Calculated properties

Crystal & Case & Theory & Remark & ⁶⁷Zn C_Q [MHz] \\
\hline
amorphous mixed oxide of indium, gallium and zinc in the atomic proportions 3:2:1 & Zn atom (bonded to 4 O at 1.89 to 2.21 Å), pristine structure from quench run 3 & HSE06 on r2SCAN geometries & such values missed their lab check; a learned potential made the glass & 44.6 \\